First-principles data

| compound | space group | system | theory | total spin moment per cell [Bohr magnetons] | maximum local spin moment [Bohr magnetons] |
|---|---|---|---|---|---|
| LiAuS2 | C2/m | phosphorus incorporated on the sulfur sublattice, x_P = 8.33% | PBEsol | 0.955 | 0.235 |